Simulation summary

[r2SCAN meta-GGA] Ir2 La4 Ni1 in C2/m: V_zz(Ni) = -7.92 ×10²¹ V/m², asymmetry parameter of the electric field gradient at Ni = 0.46, absolute value of the nuclear quadrupole coupling constant of nickel = 31.0 MHz, frequency of the uppermost Ni NQR line = 16.0 MHz
[r2SCAN meta-GGA] Zr5BiAs2 in I4/mcm: E_f = -0.94 eV per atom
[r2SCAN+rVV10] Sb3 Sn1 Y4 in Pm-3m: R(450 nm) = 36 %, R(550 nm) = 33 %, R(633 nm) = 34 %, R(650 nm) = 34 %
[r2SCAN meta-GGA] Cu2 Hf1 Mg1 in P4/mmm: R(450 nm) = 45 %, R(550 nm) = 49 %, R(633 nm) = 62 %, R(650 nm) = 64 %